First-principles data

We ran rSCAN on VO2F (P4/mmm) (on the lattice of NbO2F) and found that its electronic density of states near the Fermi level (within about 0.2 eV) is 0.279 states/eV per atom, its mean Fermi speed is 3.893 10⁵ m/s and its largest local magnetic moment (spin contribution) is 0.709 μB. We ran DFT-PBEsol on Pt3CuAl4 (R3) and found that its electronic density of states near the Fermi level (within about 0.2 eV) is 0.244 states/eV per atom. We ran RPBE on epsilon-trinickel nitride and found that its electronic density of states near the Fermi level (within about 0.2 eV) is 0.596 states/eV per atom. When As2P5Cl3 (Cm) is calculated with DFT (LDA), the electronic density of states near the Fermi level (within about 0.2 eV) is 0.237 states/eV per atom. When InAlHf2O6 (P4/mmm) is calculated with SCAN, the electronic density of states near the Fermi level (within about 0.2 eV) is 0.044 states/eV per atom. When NaGaOTe (R3m) (under an applied pressure of 2 GPa) is calculated with DFT (LDA), the electronic density of states near the Fermi level (within about 0.2 eV) is 0.590 states/eV per atom. We ran DFT-PBE on Zr2HfCN2 (P3m1) (on the lattice of Ti2HfCN2) and found that its electronic density of states near the Fermi level (within about 0.2 eV) is 0.256 states/eV per atom. When ordered NiAs0.5Sb0.5 (P-6m2) (uniaxial strain ∥ [11-20]: +3%) is calculated with DFT-PBEsol, the electronic density of states near the Fermi level (within about 0.2 eV) is 0.565 states/eV per atom, the mean Fermi speed is 5.582 10⁵ m/s, the E(ε) − E(0) is 5.594 meV per atom and the uniaxial stress (+ tensile, − compressive) is 3.777 GPa.